Calculated properties

Ra2La2NiW2O12 (space group R-3m) was studied in HSE06, where its maximum magnitude of the atomic-sphere moment μ(Ni) equals 1.72 μ_B.
CuTi3Sn2(PO4)6 (space group P1) was studied in HSE06, where its maximum magnitude of the atomic-sphere moment μ(Cu) equals 0.80 μ_B.
KVCl2F (space group P4/mmm) was studied in HSE06, where its maximum magnitude of the atomic-sphere moment μ(V) equals 2.21 μ_B.
Within HSE06, Fr2CoO3 (space group Cmcm) is found to have a maximum magnitude of the atomic-sphere moment μ(Co) of 2.96 μ_B and a maximum magnitude of the atomic-sphere moment μ(O) of 0.50 μ_B.
Fr2NbIBr5 (space group I4mm) was studied in HSE06, where its maximum magnitude of the atomic-sphere moment μ(Nb) equals 0.70 μ_B.
Within HSE06, Ca3CdN (space group Pm-3m) is found to have a maximum magnitude of the atomic-sphere moment μ(Cd) of 0.34 μ_B.
Within HSE06, Ba2FeO3F (space group P4/nmm) is found to have a maximum magnitude of the atomic-sphere moment μ(Fe) of 3.83 μ_B and a maximum magnitude of the atomic-sphere moment μ(O) of 0.20 μ_B.
Within HSE06, CaBiNiO5 (space group P21/c) is found to have a maximum magnitude of the atomic-sphere moment μ(Ni) of 2.02 μ_B and a maximum magnitude of the atomic-sphere moment μ(O) of 0.25 μ_B.
Within HSE06, SrCa7Co6Fe2O24 (space group Amm2) is found to have a maximum magnitude of the atomic-sphere moment μ(Fe) of 3.26 μ_B, a maximum magnitude of the atomic-sphere moment μ(Co) of 2.97 μ_B and a maximum magnitude of the atomic-sphere moment μ(O) of 0.16 μ_B.
Rb2AgHgF6 (space group Fm-3m) was studied in HSE06, where its maximum magnitude of the atomic-sphere moment μ(Ag) equals 0.59 μ_B.
Within HSE06, Li2FeTiO4 (space group Cc) is found to have a maximum magnitude of the atomic-sphere moment μ(Fe) of 3.43 μ_B.
Ta3Te2Se4 (space group P-6m2) was studied in HSE06, where its maximum magnitude of the atomic-sphere moment μ(Ta) equals 0.45 μ_B.